Calculated properties

LAK predicts that La2PoTe (P4/mmm) (remark: doubtful: it includes the strain energy of another functional's geometry) has a mixing enthalpy with respect to Fm-3m LaPo and Fm-3m LaTe of 8.197 meV per atom.